[HSE06 hybrid DFT] SrLa₂O₂F₄ [I4/mmm]: theoretical electronic band gap = 4.5 eV